formula & space group & theory & onset of strong absorption (10 per μm) [eV] & reflectance at 589 nm [%] & refractive index at 589 nm & extinction coefficient at 589 nm & refractive index at 193 nm & extinction coefficient at 193 nm \\
\hline
CaMg$_2$NAs & No. 123 & mTASK & 2.666 & 23.48 & 2.861 & 0.216 & 1.968 & 1.856 \\
NaAgF$_2$ & No. 194 & r²SCAN & 4.684 & 6.213 & 1.664 & 0.000 & 1.651 & 0.508 \\